Simulation summary

scalar-relativistic r2SCAN predicts that an isolated V⁰–Zn⁰ atom pair (lowest electronic state found, interaction energy divided by the bare nuclear Coulomb repulsion) (remark: not checked against measurements) has a screening function of the repulsive pair potential at 0.6 Å of 0.0371, a screening function of the repulsive pair potential at 0.7 Å of 0.0247 and a screening function of the repulsive pair potential at 0.8 Å of 0.0173. scalar-relativistic r2SCAN predicts that an isolated pair of neutral Si and Hg atoms (lowest electronic state found, the interaction energy over the bare nuclei's repulsion) (remark: not checked against measurements) has a screening function of the repulsive pair potential at 2 Å of 6.73e-05, a screening function of the repulsive pair potential at 2.2 Å of -6.5e-05 and a screening function of the repulsive pair potential at 2.4 Å of -0.000115.